Within LDA, polar orthorhombic Hf0.25Zr0.75O2 (space group 29) with cation-site Y at 12.5% and compensating O vacancies on 3.12% of the O sublattice (stress-free, one quasi-random Zr21Hf7Y4O62 cell) (remark: not checked against measurements; a more distorted form of the stress-free polar phase is lower) is found to have an ε_∞ (mean) of 5.23.
P42/nmc-phase HfO2 whose cation sites are 3.12% Ca and whose O sites are 1.56% vacant, the vacancies compensating the dopant (clamped to the polar phase's (001) plane at 0% biaxial strain, in its own lowest orientation, one quasi-random Hf31CaO63 cell) was studied in LDA (remark: not checked against measurements), where its ε_∞ (mean) equals 5.12.